Computed values

formula; system; method; remark; result
MoO(NH2)Cl4* → MoO(NH2)Cl3* + Cl* on the Mo/N-terminated β-Mo2N(001) surface; -; RPBE//rev-vdW-DF2; this method puts whole depositions too far uphill; reaction energy with each species adsorbed separately -3.03 eV
loss of one O atom from adsorbed CH3C(CH)O to the Al/Rh-terminated RhAl(110) surface, leaving CH3CCH* and O*; -; RPBE//rev-vdW-DF2; not checked against measurements; reaction energy with each species adsorbed separately -0.46 eV
loss of one H atom from adsorbed AlH3 to the Mo(110) surface, leaving AlH2* and H*; -; optB88-vdW//rev-vdW-DF2; this method puts whole depositions too far uphill; reaction energy with each species adsorbed separately -0.21 eV
loss of one H atom from adsorbed HCOOH to the Cu(111) surface, leaving COOH* and H*; -; r2SCAN+rVV10//rev-vdW-DF2; not checked against measurements; reaction energy with each species adsorbed separately 0.19 eV
O-precovered Ru(0001) (θ = 0.25 ML, hcp hollows, 2×2 structure); "reaction Ru(tmm)(CO)3 → C7H5O3Ru* + H* (by C-H scission, on the surface's metal atoms; Ru(tmm)(CO)3 = tricarbonyl(trimethylenemethane)ruthenium), 1.01 nm² cell"; RPBE//r2SCAN+rVV10; not checked against measurements; adsorbed-product state energy with respect to the isolated reactants (with annealing of the surface) 0.69 eV
H-covered GaN(0001), strained by −3.0% in its plane; reaction H* + H* → H2(g) (recombinative desorption) at two neighbouring top atoms (Ga-H and Ga-H), H on three top atoms in four, 0.99 nm² cell; rev-vdW-DF2//r2SCAN+rVV10; not checked against measurements; "ΔE to the non-interacting products (reaction energy) 2.24 eV; reaction energy ΔE before by-product desorption, products adsorbed 2.10 eV; desorption energy of the gas-phase product 0.13 eV"
otherwise Cl-covered Si(001)-2×1; "reaction SiHCl(g) → SiHCl* (addition to dangling bonds; the Si atom bridges the two sites) at the two atoms of one dimer (bare Si and bare Si), 2.36 nm² cell"; HSE06-D3(BJ)//r2SCAN+rVV10 with a ωB97M-V cluster correction; not checked against measurements; product energy relative to the isolated reactants -3.04 eV
the reaction SiHBr2* → SiHBr* + Br* on Si-terminated ZrSi2(021) (axes c < a < b); -; r2SCAN+rVV10//rev-vdW-DF2; not checked against measurements; reaction energy with each species adsorbed separately -0.84 eV
β-Si3N4(0001) surface with OH and NH densities of 6.0 and 6.0 nm⁻², respectively; reaction O-H* + Mo(C6H6)2 → O-Mo(C6H6)(C6H6·H)*, 1.50 nm² cell; rev-vdW-DF2//r2SCAN+rVV10; "not checked against measurements; a structure isn't fully relaxed; the slab has a lower form"; reaction energy from the separated reactants to the adsorbed products -0.14 eV
a-SiOC (9 at.% C, H-free, Si42C10O64 supercell); reaction Si-O + HF → Si-F + H-O of one molecule with one Si-O bond, lowest found in a search over such bonds; r2SCAN+rVV10; "this method missed its lab check on reaction energies; the glass is a bond-switching model"; ΔE_rxn (vs. free molecule + empty glass, negative = favourable) -1.91 eV
CH2NH2* → CHNH2* + H* on the N-terminated ε-TaN(10-11) surface; -; RPBE//rev-vdW-DF2; not checked against measurements; reaction energy with each species adsorbed separately -0.51 eV
MoOBr(ads) → MoO(ads) + Br(ads) on Si-terminated Mo3Si(110); -; optB88-vdW//rev-vdW-DF2; this method puts whole depositions too far uphill; reaction energy with each species adsorbed separately 0.56 eV
Cl dissociation step SiCl3N(C(CH3)(NCH(CH3)2))(CH(CH3)2)(ad) → SiCl2N(C(CH3)(NCH(CH3)2))(CH(CH3)2)(ad) + Cl(ad) on the Ni/Si-terminated NiSi(111) slab; -; RPBE//rev-vdW-DF2; "not checked against measurements; a lower, chelated state may have been missed"; reaction energy with each species adsorbed separately -1.65 eV
hydroxylated monoclinic ZrO2(-111) with 4.5 bridging OH nm⁻²; "reaction O-H* + MoO2Cl2 → O-MoO2Cl* + HCl at a full inhibitor layer of (dimethylamino)trimethylsilane (bound by SiMe3(NMe2) + H* → SiC3H9* + C2H7N; 3.0 per nm²), less one molecule per cell,, 1.33 nm² cell"; HSE06-D3(BJ)//r2SCAN+rVV10; not checked against measurements; ΔE_rxn (separated reactants → separated products) -1.69 eV
amorphous SiO2 with 4.1 OH/nm²; "reaction O-H* + (O)2Si(SiCl3)Cl* → (O)3Si(SiCl3)* + HCl (later ligand exchange; following O-H* + Si2Cl6 → O-Si(SiCl3)Cl2* + HCl and then O-H* + O-Si(SiCl3)Cl2* → (O)2Si(SiCl3)Cl* + HCl; the grafted Si is bonded to two O of the surface; SiCl3 = trichlorosilyl), 1.45 nm² cell"; r2SCAN+rVV10; "not checked against measurements; may be largely strain; one patch of a glass that a learned potential made"; "ΔE to the non-interacting products (reaction energy) 2.09 eV; reaction energy ΔE before by-product desorption, products adsorbed 1.85 eV; desorption energy of the gas-phase product 0.23 eV"
loss of one H atom from adsorbed CH3C(CH2)NH2 to the Al/Ni-terminated NiAl(110) surface, leaving CH3C(CH)NH2* and H*; -; RPBE//rev-vdW-DF2; not checked against measurements; reaction energy with each species adsorbed separately 0.53 eV
clean Co(0001) surface; "reaction Ru(tmm)(CO)3 → C7H5O3Ru* + H* (by C-H scission; Ru(tmm)(CO)3 = tricarbonyl(trimethylenemethane)ruthenium) at a full inhibitor layer of acetylacetone (enol) (bound by Hacac → C5H7O2* + ½ H2; 2.7 per nm²), less one molecule per cell,, 1.47 nm² cell"; optB88-vdW//r2SCAN+rVV10; "not checked against measurements; no path to this product was searched; the inhibitors move aside, over an unknown barrier"; reaction energy from the separated reactants to the adsorbed products -2.28 eV
amorphous Ta2O5 with 4.7 OH/nm²; "reaction O-H* + Ru(EtCp)2 → O-Ru(EtCp)* + EtCpH (Ru(EtCp)2 = bis(ethylcyclopentadienyl)ruthenium) at a full inhibitor layer of aniline (bound by aniline + OH* → C6H6N* + H2O; 3.9 per nm²), less one molecule per cell,, 1.27 nm² cell"; r2SCAN+rVV10; "not checked against measurements; one patch of a glass that a learned potential made; the slab has a lower form"; "reaction energy from the separated reactants to the adsorbed products 0.26 eV; ΔE_rxn (separated reactants → separated products) 2.13 eV"
hydroxylated monoclinic HfO2(-111) with 2.3 terminal and 2.3 bridging OH/nm²; "reaction O-HfBr3* + H2O → O-HfBr2(OH)* + HBr (co-reactant's ligand exchange; following O-H* + HfBr4 → O-HfBr3* + HBr; the grafted Hf is bonded to two O and one OH of the surface), 1.31 nm² cell"; RPBE//r2SCAN+rVV10; "not checked against measurements; other bonds change too"; "ΔE_rxn from the separated reactants to the separated products 0.24 eV; reaction energy from separated reactants to adsorbed products, before desorption 0.40 eV; desorption energy of the gas-phase product -0.17 eV"
otherwise H-covered Si(110); "reaction SiH2CH3* + H* → SiH2* + CH4(g) (elimination from an adsorbed fragment; the group's CH3 leaves with the other site's H) at two bonded surface atoms (Ge-SiH2CH3 and Ge-H), 1.25 nm² cell"; RPBE//r2SCAN+rVV10; "not checked against measurements; the path's product lies well above the lowest"; "E(separated products) − E(initial state) 1.26 eV; reaction energy (to the adsorbed products, before desorption) 1.35 eV; E_des of the gas-phase product -0.09 eV"
dissociation of adsorbed SiCl3N(CH3)2 into adsorbed N(CH3)2 and SiCl3 on the Si-terminated NbSi2(10-12) surface; -; RPBE//rev-vdW-DF2; not checked against measurements; reaction energy with each species adsorbed separately -0.53 eV
reaction Co(CH3)Cl* + H* → CoCl* + CH4* on the Al/Co-terminated CoAl(110) surface; -; RPBE//rev-vdW-DF2; "this method puts whole depositions too far uphill; the program warned about an electronic state"; reaction energy with each species adsorbed separately -0.81 eV
loss of one H atom from adsorbed CH2C(CH2)O to the Pt(111) surface, leaving CH2C(CH)O* and H*; -; r2SCAN+rVV10//rev-vdW-DF2; not checked against measurements; reaction energy with each species adsorbed separately 0.36 eV
4H-SiC(0001), with one H on each top Si atom; reaction Si-H* + SiMe3(NMe2) → Si-NMe2* + SiHMe3 (SiMe3(NMe2) = (dimethylamino)trimethylsilane), 0.98 nm² cell; HSE06-D3(BJ)//r2SCAN+rVV10; "not checked against measurements; on the hexagonally stacked one of this polytype's two terraces"; "reaction energy from the separated reactants to the adsorbed products -0.19 eV; ΔE_rxn (separated reactants → separated products) 0.24 eV; E_des of the gaseous product 0.43 eV"